DFT results

When a neutral O interstitial in Pb2AlTaO6 (space group Fm-3m) (30-atom cell, from the pure elements) is calculated with BEEF-vdW (remark: doubtful: it includes the strain energy of another functional's geometry), the formation energy is 2.54 eV.

When neutral antisite titanium on the niobium sublattice (Ti_Nb) in Ti3Nb2HfC6 (space group C2/m, #12) (relative to the pure elements, supercell of 36 atoms) is calculated with r²SCAN, the formation energy is -0.57 eV.

When a neutral Ir vacancy (site 1 of 3) in Ti6Ir5 (space group Cmmm) (33-atom cell, Ir-rich) is calculated with PBEsol, the formation energy is 2.73 eV.

When a neutral missing lanthanum atom (V_La) (10-fold site) in Pt2La3 (space group R-3, #148) (supercell of 30 atoms, under lanthanum-rich conditions) is calculated with r2SCAN+SOC (remark: doubtful: it includes the strain energy of another functional's geometry), the formation energy is 0.80 eV.